DFT results

## Co4Be3As (space group No. 229)
GGA-PBEsol results
density: 7.58 g/cm³
states at Fermi level: 0.24 per eV per atom